La6AsP2Te3 in P-1, No. 2, neutral vacancy on the tellurium sublattice (site 1 of 2), cell size N_atoms = 36
functional: DFT-HSE06
near-Fermi-level density of states (DOS, window half-width ≈ 0.4 eV): 0.391 states/eV per atom

HfFe5 in F-43m, No. 216
functional: PBEsol+SOC
near-Fermi-level density of states (DOS, window half-width ≈ 0.4 eV): 0.861 states/eV per atom
highest spin moment of any atom: 2.850 μB
maximum absolute local orbital moment: 0.063 μB

Zr3Ni8Al in Cm, No. 8, zirconium-site scandium (next to 1 Al, 12 Ni and 3 Zr), sublattice concentration 1/9
functional: DFT-r2SCAN
near-Fermi-level density of states (DOS, window half-width ≈ 0.4 eV): 0.717 states/eV per atom

Ca3MgN in Pm-3m, No. 221, magnesium-site lead, sublattice concentration 1/8
functional: DFT-r2SCAN
near-Fermi-level density of states (DOS, window half-width ≈ 0.4 eV): 0.608 states/eV per atom

ordered W0.5Mo1.5N in P-4m2, No. 115, neutral antisite molybdenum on the tungsten sublattice, cell size N_atoms = 24
functional: DFT-HSE06
near-Fermi-level density of states (DOS, window half-width ≈ 0.4 eV): 0.472 states/eV per atom

Ta2VW3 in P4/mmm, No. 123, neutral antisite vanadium on the tantalum sublattice, cell size N_atoms = 24
functional: optB88-vdW
near-Fermi-level density of states (DOS, window half-width ≈ 0.4 eV): 0.820 states/eV per atom

Ti5TaC5 in P-1, neutral O interstitial, 33-atom cell
functional: DFT-HSE06
near-Fermi-level density of states (DOS, window half-width ≈ 0.4 eV): 0.247 states/eV per atom

VMo4 in R-3m, No. 166
functional: r2SCAN+SOC
near-Fermi-level density of states (DOS, window half-width ≈ 0.4 eV): 0.523 states/eV per atom

ZrTi2NbN4 in P4mm, No. 99
functional: r2SCAN+rVV10
near-Fermi-level density of states (DOS, window half-width ≈ 0.4 eV): 0.417 states/eV per atom

UNi4Zn in F-43m, No. 216, neutral antisite uranium on the zinc sublattice, cell size N_atoms = 24
functional: PBEsol+SOC
near-Fermi-level density of states (DOS, window half-width ≈ 0.4 eV): 1.481 states/eV per atom
net spin magnetic moment per cell: 4.011 μB
highest spin moment of any atom: 1.397 μB
maximum absolute local orbital moment: 0.891 μB

MnIr4Ga3 in I4/mmm, No. 139
functional: DFT-PBEsol
near-Fermi-level density of states (DOS, window half-width ≈ 0.4 eV): 0.339 states/eV per atom
spin polarisation near the Fermi level: 56.98 %
highest spin moment of any atom: 3.562 μB

MgScNi4 in F-43m
functional: revTPSS
near-Fermi-level density of states (DOS, window half-width ≈ 0.4 eV): 0.820 states/eV per atom

Mg3Ir2CuIn3 in P-62m, No. 189, magnesium-site calcium, sublattice concentration 1/9
functional: HSE03
near-Fermi-level density of states (DOS, window half-width ≈ 0.4 eV): 0.365 states/eV per atom

SrCu2O3 in Pmmn, No. 59, oxygen-site arsenic (6-fold site), sublattice concentration 1/24
functional: DFT-PBEsol
near-Fermi-level density of states (DOS, window half-width ≈ 0.4 eV): 0.307 states/eV per atom

Zr3S3Se2Te in P3m1, No. 156
functional: r2SCAN+D3(BJ)
remark: doubtful
near-Fermi-level density of states (DOS, window half-width ≈ 0.4 eV): 0.208 states/eV per atom

La2ScZn in P4mm, No. 99
functional: DFT-PBEsol
near-Fermi-level density of states (DOS, window half-width ≈ 0.4 eV): 1.188 states/eV per atom

Sc3Te in Cmcm, No. 63
functional: DFT-PBEsol
near-Fermi-level density of states (DOS, window half-width ≈ 0.4 eV): 1.136 states/eV per atom
isotropic shear modulus μ (Hill approximation): 38.69 GPa
modulus of elasticity (Hill average): 98.17 GPa
νH: 0.269
aggregate compressional wave velocity VP: 5.059 km s⁻¹
vt (polycrystal): 2.846 km s⁻¹

V3Mo4 in R-3, No. 148, neutral antisite molybdenum on the vanadium sublattice, cell size N_atoms = 28
functional: DFT-HSE06
near-Fermi-level density of states (DOS, window half-width ≈ 0.4 eV): 0.531 states/eV per atom

HfZrTaS6, sheet
functional: DFT-HSE06
near-Fermi-level density of states (DOS, window half-width ≈ 0.4 eV): 0.245 states/eV per atom

RhPt6Au in P4/mmm, No. 123
functional: rMS-RPBEl
near-Fermi-level density of states (DOS, window half-width ≈ 0.4 eV): 1.443 states/eV per atom

CaNi3CuB in P6/mmm, No. 191, copper-site cobalt, sublattice concentration 1/6
functional: DFT-HSE06
near-Fermi-level density of states (DOS, window half-width ≈ 0.4 eV): 0.262 states/eV per atom
spin polarisation near the Fermi level: -4.14 %
net spin magnetic moment per cell: 2.747 μB
highest spin moment of any atom: 2.484 μB

IrIn8O8 in I4/mmm, Pb substituting for In (site 2 of 2), 1 in 16
functional: DFT-HSE06
near-Fermi-level density of states (DOS, window half-width ≈ 0.4 eV): 0.185 states/eV per atom
spin polarisation near the Fermi level: -26.54 %
net spin magnetic moment per cell: 0.997 μB
highest spin moment of any atom: 0.051 μB

Au2Zn3Sn2 in P6_3/mmc, No. 194, tin-site gallium, sublattice concentration 1/12
functional: DFT-HSE06
near-Fermi-level density of states (DOS, window half-width ≈ 0.4 eV): 0.284 states/eV per atom

Ni2AuIn in P6mm, No. 183
functional: DFT-r2SCAN
near-Fermi-level density of states (DOS, window half-width ≈ 0.4 eV): 0.756 states/eV per atom

LaAu10Ag2 in P-1
functional: DFT-PBEsol
near-Fermi-level density of states (DOS, window half-width ≈ 0.4 eV): 0.298 states/eV per atom

TiRh2Si in I4/mmm, No. 139, neutral antisite silicon on the rhodium sublattice, cell size N_atoms = 32
functional: DFT-HSE06
near-Fermi-level density of states (DOS, window half-width ≈ 0.4 eV): 0.333 states/eV per atom

Sc5Si3 in P63/mcm, Lu substituting for Sc (15-fold site), 1 in 30
functional: r2SCAN+SOC
near-Fermi-level density of states (DOS, window half-width ≈ 0.4 eV): 0.599 states/eV per atom

Co2NiCu3Al6 in Cm, No. 8, copper-site palladium (site 2 of 3), sublattice concentration 1/9
functional: DFT-PBEsol
near-Fermi-level density of states (DOS, window half-width ≈ 0.4 eV): 0.378 states/eV per atom
spin polarisation near the Fermi level: -2.23 %

Y3Ag2Si4 in C2/m, No. 12
functional: HSE12
near-Fermi-level density of states (DOS, window half-width ≈ 0.4 eV): 0.260 states/eV per atom

ZrMoZn4 in F-43m, No. 216
functional: DFT-r2SCAN
near-Fermi-level density of states (DOS, window half-width ≈ 0.4 eV): 0.582 states/eV per atom

Mg6ZnIn2 in P-62m
functional: r2SCAN+D3(BJ)
near-Fermi-level density of states (DOS, window half-width ≈ 0.4 eV): 0.363 states/eV per atom

Re2Pd5Cu in I4/mmm
functional: BEEF-vdW
near-Fermi-level density of states (DOS, window half-width ≈ 0.4 eV): 1.154 states/eV per atom
spin polarisation near the Fermi level: -6.09 %
highest spin moment of any atom: 1.517 μB